Simulation summary

orthorhombic Sr₂Au₃Si(1 1 1) (Pmm2, No. 25) (AuSi-terminated, with 2 Sr beneath) was studied in r2SCAN, where its electron work function equals 2.57 eV. Within r2SCAN, cubic Sr₃Ru₄Ga₄(2 1 1) (I4̄3m, No. 217) (SrRuGa-terminated, with 2 Ru beneath) is found to have an electron work function of 3.31 eV.